Computed values

| Formula | Space group | Case | Functional | Remark | Base-10 logarithm of the mass-action constant for pair formation at 100 °C (dilute solution, concentrations per host atom) | Base-10 logarithm of the mass-action constant for pair formation at 400 °C (dilute solution, concentrations per host atom) |
|---|---|---|---|---|---|---|
| Cu | Fm-3m | P-P pair (P on Cu's site), 108-site supercell | PBEsol on rescaled r2SCAN geometries | not checked against measurements; the two sharing one site, which wasn't tried, may be lower; only an order of magnitude, with no vibrational entropy | 0.5 | 0.5 |
| aluminum | Fm$\bar{3}$m | Cu-Cu pair (Cu on Al's site), 108 atoms in the defect-free supercell | r²SCAN | not checked against measurements; may not be converged with the k-mesh; only an order of magnitude, with no vibrational entropy | 1.5 | 1.2 |